Calculated properties

| formula | system | method | remark | result |
|---|---|---|---|---|
| gallium monophosphide | substitutional palladium impurity at the gallium site (PdGa), net spin 1 μB at charge -2 and 0 μB at charge -3 | r²SCAN | this method missed its lab check | (2-/3-) charge transition level above the VBM 1.69 eV; (2-/3-) charge transition level below the CBM 0.16 eV |
| gaseous ZnHF | name: fluorohydridozinc | G0W0@ωB97X-D3(BJ)//ωB97X-D3(BJ) | not checked against measurements | binding energy of occupied level 2 counted down from the HOMO, degenerate levels counted once 13.5 eV; binding energy of occupied level 3 counted down from the HOMO, degenerate levels counted once 14.2 eV; binding energy of occupied level 4 counted down from the HOMO, degenerate levels counted once 18.4 eV; binding energy of occupied level 5 counted down from the HOMO, degenerate levels counted once 18.6 eV; binding energy of occupied level 6 counted down from the HOMO, degenerate levels counted once 34.6 eV |